First-principles data

hydroxylated monoclinic ZrO2(-111) with 4.5 bridging OH nm⁻², reaction MoO2(acac)2 → MoO2(acac)* + acac* (MoO2(acac)2 = bis(acetylacetonato)dioxomolybdenum), 1.33 nm² supercell / HSE06-D3(BJ)//r2SCAN+rVV10 (remark: not checked against measurements; other bonds change too) / reaction energy to the adsorbed products relative to the separated reactants (annealed surface): -3.51 eV
Si(100)-(2×1):Cl with one Cl per dimer atom, methoxo(methyl)bis(methylcyclopentadienyl)hafnium adsorbed, 1.18 nm² supercell / transition-state theory on HSE06-D3(BJ)//r2SCAN+rVV10 (remark: not checked against measurements) / log10 k_des (k_des in s⁻¹) for desorption of the intact molecule at 150 °C: 11.5 / log10 k_des (k_des in s⁻¹) for desorption of the intact molecule at 250 °C: 12.8
TiN(111), with a full layer of O in the places of the next N, and H on one O in three, carrying the product of O-H* + Ru(tmm)(CO)3 → O-Ru(CO)3(tmm·H)*, H2 adsorbed, 0.93 nm² supercell / optB88-vdW//r2SCAN+rVV10 (remark: not checked against measurements; the precursor's own reaction is doubtful; the reference surface relaxed to a lower form) / ΔE_ads for the molecularly adsorbed state (negative = stable): -0.14 eV
H-passivated Si(110) surface, one H on each outermost Si atom, against amorphous SiO2 with an OH density of 4.1 per nm², initial uptake of bis(cyclopentadienyl)ruthenium with no inhibitor, 10 Pa precursor partial pressure / transition-state theory on r2SCAN+rVV10 (no better than guessing on published processes) (remark: this method missed its lab check on sticking probabilities; first steps on ideal surfaces, not a film's selectivity; one patch of a glass that a learned potential made; the slab has a lower form; this approach missed its lab check on selectivity) / log10 of the uptake rate on H-terminated Si(110) over that on SiO2 at 150 °C: -8.5 / log10 of the uptake rate on H-terminated Si(110) over that on SiO2 at 250 °C: -7.6 / log10 of the uptake rate on H-terminated Si(110) over that on SiO2 at 350 °C: -6.9
clean (111) facet of Cu, reaction [C6H6N]* + Ru(acac)2(CO)2 → acac* + [C6H6N]Ru(acac)(CO)2 (Ru(acac)2(CO)2 = bis(acetylacetonato)dicarbonylruthenium) at a full inhibitor layer of aniline (bound by aniline → C6H6N* + ½ H2; 5.4 per nm²), less one molecule per cell,, 10 Pa gas pressure, 1.48 nm² cell / transition-state theory on rev-vdW-DF2//r2SCAN+rVV10 (remark: not checked against measurements; a surface atom is drawn up, over an unknown barrier; an inhibitor lifts off the surface, over an unknown barrier; from a constrained structure, not a true saddle; the final products' energy is unknown; with estimated vibrations) / log10 of the net rate per site in s⁻¹ at 150 °C, for this reaction in the absence of competing ones: -31.1 / log10 of the net rate per site in s⁻¹ at 250 °C, for this reaction in the absence of competing ones: -25.6 / log10 of the net rate per site in s⁻¹ at 350 °C, for this reaction in the absence of competing ones: -21.8
non-crystalline Si3N4 with 4.3 surface NH2 and 4.3 surface NH per square nanometer, reaction [C7H5O2]* + MoO2Cl2 → Cl* + [C7H5O2]MoO2Cl at a full inhibitor layer of benzoic acid (bound by PhCOOH + NH2* → C7H5O2* + NH3; 4.3 per nm²), less one molecule per cell,, 1.16 nm² supercell / r2SCAN+rVV10 (remark: an unconfirmed saddle; one patch of a glass that a learned potential made; the slab has a lower form) / Mo–O distance between the reacting atoms in the transition state: 2.05 Å / Cl–Si distance between the reacting atoms in the transition state: 2.13 Å / Mo–Cl distance between the reacting atoms in the transition state: 4.31 Å / O–Si distance between the reacting atoms in the transition state: 3.86 Å
clean (110) facet of W, reaction [C6H5N]H* + Y(MeCp)3 → [C6H5N]Y(MeCp)2* + MeCpH (Y(MeCp)3 = tris(methylcyclopentadienyl)yttrium) at a full inhibitor layer of aniline (bound by aniline → C6H6N* + ½ H2; 2.7 per nm²), 10 Pa gas pressure, 1.48 nm² cell / transition-state theory on optB88-vdW//r2SCAN+rVV10 (remark: not checked against measurements; with estimated vibrations) / log10 of the net rate per site in s⁻¹ at 150 °C, for this reaction in the absence of competing ones: -8.7 / log10 of the net rate per site in s⁻¹ at 250 °C, for this reaction in the absence of competing ones: -7.6 / log10 of the net rate per site in s⁻¹ at 350 °C, for this reaction in the absence of competing ones: -6.8
a-HfO2 with a surface OH coverage of 6.7 per nm², reaction [C6H5N]H* + ZnEt2 → [C6H5N]ZnEt* + C2H6 (ZnEt2 = diethylzinc) at a full inhibitor layer of aniline (bound by aniline + OH* → C6H6N* + H2O; 4.2 per nm²), 1.19 nm² supercell / r2SCAN+rVV10 (remark: one patch of a glass that a learned potential made) / H–C distance between the reacting atoms in the transition state: 1.39 Å / Zn–N distance between the reacting atoms in the transition state: 2.78 Å / N–H distance between the reacting atoms in the transition state: 1.44 Å / Zn–C distance between the reacting atoms in the transition state: 2.08 Å
clean (110) facet of Mo, reaction MoO2Cl2 → MoO2Cl* + Cl* at a full inhibitor layer of octylphosphonic acid (bound by OctPO3H2 → PC8H18O3* + ½ H2; 5.9 per nm²), 10 Pa gas pressure, 1.54 nm² cell / transition-state theory on rev-vdW-DF2//r2SCAN+rVV10 (remark: not checked against measurements; from a constrained structure, not a true saddle; its electronic state is in doubt; the final products' energy is unknown; the inhibitors move aside, over an unknown barrier; the top may be a constrained point on the way into the layer; with estimated vibrations) / log10 of the net rate per site in s⁻¹ at 250 °C, for this reaction in the absence of competing ones: -62.7 / log10 of the net rate per site in s⁻¹ at 400 °C, for this reaction in the absence of competing ones: -48.9 / log10 of the net rate per site in s⁻¹ at 550 °C, for this reaction in the absence of competing ones: -40.1
a-Al2O3 with a surface OH coverage of 7.2 per nm², H2 adsorbed on a full inhibitor layer of trimethoxy(phenyl)silane (bound by SiPh(OMe)3 + H* → SiC8H11O2* + CH4O; 1.8 per nm²), 1.11 nm² supercell / r2SCAN+rVV10 (remark: one patch of a glass that a learned potential made; the slab has a lower form) / nearest-neighbour distance from the molecule's H to surface O: 2.57 Å / net Bader charge of the adsorbed molecule: 0.00 e
amorphous MoO3 with 4.1 OH per nm² (a model of molybdenum's native oxide), reaction MoCl5 → MoCl4* + Cl* at a full inhibitor layer of pyridine (bound by pyridine → C5H4N* + H*; 2.0 per nm²), 1.46 nm² cell / HSE06-D3(BJ)//r2SCAN+rVV10 (remark: not checked against measurements; a surface atom is drawn up, over an unknown barrier; its electronic state is in doubt; may be too low, as electrons probably enter the slab's coarsely sampled conduction band; one patch of a glass that a learned potential made) / reaction energy from the separated reactants to the adsorbed products: -2.11 eV
OH/H-terminated Si0.5Ge0.5(100) (Si-OH and Ge-H on every dimer, alternating from side to side along the row), reaction Ru(EtCp)2 → Ru(EtCp)* + EtCp* (with further changes of bonds, opening one of the surface's Si-Ge bonds; Ru(EtCp)2 = bis(ethylcyclopentadienyl)ruthenium), 10 Pa gas pressure, 1.22 nm² cell / transition-state theory on HSE06-D3(BJ)//r2SCAN+rVV10 (remark: r2SCAN+rVV10 missed its lab check on sticking probabilities; a higher saddle may lie on the way; one random arrangement of the alloy; with estimated vibrations) / log k (base 10, k in s⁻¹) for the surface reaction from the adsorbed state at 250 °C: -22.1
native-oxide model for ruthenium consisting of a disordered RuO2 layer on Ru(0001) with 3.8 OH per square nanometre, reaction MoCl5 → MoCl4* + Cl* at a full inhibitor layer of acetylacetone (enol) (bound by Hacac + OH* → C5H7O2* + H2O; 2.5 per nm²), less one molecule per cell,, 10 Pa gas pressure, 1.57 nm² cell / transition-state theory on rev-vdW-DF2//r2SCAN+rVV10 (remark: not checked against measurements; a structure isn't fully relaxed; its electronic state is in doubt; one patch of a glass that a learned potential made; the product can fall back, so it assumes a further step that takes 1 s; with estimated vibrations) / log10 of the net rate per site in s⁻¹ at 250 °C, for this reaction in the absence of competing ones: 1.2 / log10 of the net rate per site in s⁻¹ at 400 °C, for this reaction in the absence of competing ones: 0.9 / log10 of the net rate per site in s⁻¹ at 550 °C, for this reaction in the absence of competing ones: -1.5
amorphous TiO2 with 4.1 OH/nm² after O-H* + Ru(cymene)(chd) → O-Ru(cymene)(chd·H)*, H2 adsorbed, 10 Pa gas pressure, 1.46 nm² cell / transition-state theory on r2SCAN+rVV10 (remark: not checked against measurements; one patch of a glass that a learned potential made) / log10(θ) at adsorption-desorption equilibrium for the intact molecule, 250 °C, reactions ignored: -7.9
a-SiO2 with a surface OH coverage of 4.1 per nm², reaction O-H* + ZrCp(NMe2)3 → O-Zr(C5H5)(NMe2)2* + HNMe2 (ZrCp(NMe2)3 = (cyclopentadienyl)tris(dimethylamido)zirconium) at a full inhibitor layer of (dimethylamino)trimethylsilane (bound by SiMe3(NMe2) + H* → SiC3H9* + C2H7N; 2.8 per nm²), less one molecule per cell,, 1.45 nm² supercell / rev-vdW-DF2//r2SCAN+rVV10 (remark: not checked against measurements; one patch of a glass that a learned potential made; the slab has a lower form) / reaction energy from the separated reactants to the adsorbed products: -0.81 eV
hydroxylated rutile SnO2(110), with 4.7 terminal OH and 4.7 bridging OH per nm², reaction O-H* + MoCl5 → O-MoCl4* + HCl at a full inhibitor layer of (dimethylamino)trimethylsilane (bound by SiMe3(NMe2) + H* → SiC3H9* + C2H7N; 2.3 per nm²), 10 Pa gas pressure, 1.29 nm² cell / transition-state theory on HSE06-D3(BJ)//r2SCAN+rVV10 (remark: not checked against measurements; a higher saddle may lie on the way; from a constrained structure, not a true saddle; sensitive to the slab's thickness; with estimated vibrations) / Arrhenius activation energy referenced to the adsorbed state at 400 °C: 1.76 eV / log k (base 10, k in s⁻¹) for the surface reaction from the adsorbed state at 400 °C: -1.0 / lg of the reactive collision probability at the surface at 400 °C: -14.8
amorphous WO3 with 4.1 OH per nm² (a model of tungsten's native oxide), carrying the product of O-H* + Ru(tmm)(CO)3 → O-Ru(CO)3(tmm·H)*, reaction Ru(CO)3(tmm·H)* + H2 → RuH(CO)3(tmm·H)* + H* (with that H on an atom that held the fragment), 1.46 nm² supercell / optB88-vdW//r2SCAN+rVV10 (remark: not checked against measurements; a product has no bond to the surface, and might desorb; one patch of a glass that a learned potential made; other bonds change too) / reaction energy to the adsorbed products relative to the separated reactants (annealed surface): -0.11 eV
pristine cubic TaN(100), distorted, trimethoxy(propyl)silane adsorbed, 1.54 nm² supercell / transition-state theory on optB88-vdW//r2SCAN+rVV10 (remark: not checked against measurements; a structure isn't fully relaxed; its electronic state is in doubt; the ideal slab's distortion is peculiar to this cell) / E_a(molecular desorption, 250 °C) in the Arrhenius rate law: 2.94 eV / log10 k_des (k_des in s⁻¹) for desorption of the intact molecule at 150 °C: -13.2 / log10 k_des (k_des in s⁻¹) for desorption of the intact molecule at 250 °C: -6.5 / log10 k_des (k_des in s⁻¹) for desorption of the intact molecule at 350 °C: -1.9 / log10 k_des (k_des in s⁻¹) for desorption of the intact molecule at 450 °C: 1.3
bare Mo(110) versus hydroxylated wurtzite ZnO(0001), with 5.6 bridging OH per nm², initial uptake of MoO2Cl2 with no inhibitor, 10 Pa precursor partial pressure / transition-state theory on rev-vdW-DF2//r2SCAN+rVV10 (no better than guessing on published processes) (remark: this method missed its lab check on sticking probabilities; first steps on ideal surfaces, not a film's selectivity; this approach missed its lab check on selectivity; uptake on Mo(110) may be too high; uptake on ZnO may be too high) / log10 uptake rate on Mo(110) minus log10 uptake rate on ZnO at 250 °C: 0.0 / log10 uptake rate on Mo(110) minus log10 uptake rate on ZnO at 400 °C: 0.0 / log10 uptake rate on Mo(110) minus log10 uptake rate on ZnO at 550 °C: 0.0
amorphous Ta2O5 with adsorbed O-MoH(C5H5)2* (OH density 4.7 per nm²) from the reaction of molybdenocene dihydride with O-H* that releases H2, reaction MoH(C5H5)2* + H2 → MoH2(C5H5)* + CpH, 1.27 nm² supercell / ωB97M-V//r2SCAN+rVV10 (remark: not checked against measurements; one patch of a glass that a learned potential made; the precursor's own reaction is doubtful; the slab has a lower form) / ΔE‡ (from the adsorbed state): 2.42 eV / E_TS − E(separated reactants): 2.32 eV / reaction energy from the separated reactants to the adsorbed products: 0.72 eV / reaction energy including product desorption, relative to the separated reactants: 2.22 eV / net reaction energy with reactants and products at infinite separation and the surface annealed: 2.04 eV / desorption energy E_des of the gas-phase product: 1.49 eV
bare NiSi(010) surface, indexed in Pnma with b as the shortest axis, reaction [C4H9S]* + MoCl5 → Cl* + [C4H9S]MoCl4 at a full inhibitor layer of butanethiol (bound by BuSH → C4H9S* + H*; 4.4 per nm²), 10 Pa gas pressure, 1.13 nm² cell / transition-state theory on rev-vdW-DF2//r2SCAN+rVV10 (remark: not checked against measurements; each molecule is taken to wait as the bound ion; from a constrained structure, not a true saddle; the adsorbed precursor is ionized, so this holds only at about one per cell; the products lie above the transition state; the slab has a lower form; with estimated vibrations) / Arrhenius activation energy referenced to the adsorbed state at 400 °C: 1.35 eV / log k (base 10, k in s⁻¹) for the surface reaction from the adsorbed state at 400 °C: 2.4
hydroxylated hexagonal La2O3(0001), with 10.0 OH per nm², reaction O-H* + HfCp(NMe2)3 → O-Hf(C5H5)(NMe2)2* + HNMe2 (HfCp(NMe2)3 = (cyclopentadienyl)tris(dimethylamido)hafnium), 1.20 nm² cell / r2SCAN+rVV10 (remark: this method missed its lab check on barriers; includes a rearrangement of the surface; the slab has a lower form; the surface has many forms, and lower ones may exist) / ΔE‡ (from the adsorbed state): 0.29 eV
wurtzite CoO(0001) with 5.7 bridging OH per nm² (a model of cobalt's native oxide), reaction O-H* + MoO2Cl2 → O-MoO2Cl* + HCl at a full inhibitor layer of butanethiol (bound by BuSH + OH* → C4H9S* + H2O; 5.7 per nm²), less one molecule per cell,, 1.40 nm² cell / r2SCAN+rVV10 (remark: not checked against measurements) / reaction energy including product desorption, relative to the separated reactants: -0.33 eV
clean (0001) facet of Ru, reaction Ru(EtCp)2 → C14H17Ru* + H* (by C-H scission; Ru(EtCp)2 = bis(ethylcyclopentadienyl)ruthenium) at a full inhibitor layer of (diethylamino)trimethylsilane (bound by SiMe3(NEt2) → SiC7H18N* + ½ H2; 1.9 per nm²), 10 Pa gas pressure, 1.57 nm² cell / transition-state theory on r2SCAN+rVV10 (remark: not checked against measurements; assumes that the H is carried off; the inhibitors move aside, over an unknown barrier; with estimated vibrations) / log10 of the net rate per site in s⁻¹ at 150 °C, for this reaction in the absence of competing ones: -3.5 / log10 of the net rate per site in s⁻¹ at 250 °C, for this reaction in the absence of competing ones: -3.1 / log10 of the net rate per site in s⁻¹ at 350 °C, for this reaction in the absence of competing ones: -2.8
clean (0001) facet of Co, reaction C2H5O* + H2O → EtOH + OH* at a full inhibitor layer of ethanol (bound by EtOH → C2H5O* + ½ H2; 5.4 per nm²), 1.47 nm² supercell / optB88-vdW//r2SCAN+rVV10 (remark: r2SCAN+rVV10 missed its lab check on layers' densities and losses; includes a rearrangement of the surface; the top comes before the co-reactant splits) / ΔE‡ (from the adsorbed state): 0.17 eV